First-principles data

According to HSE06+D3(BJ), an O dangling bond (backed by one Si) with added H near the interface of amorphous SiO2 on monolayer MoS2 (0.8 Å into the amorphous SiO2 from interface 2) (remark: one site in one model; includes a wider rearrangement of the stack; a lower structure may be missing; this method missed its lab check) has a binding energy (positive if bound) relative to interstitial H 5.1 Å into the amorphous SiO2 (Fermi level at the VBM of monolayer MoS2) of 1.73 eV.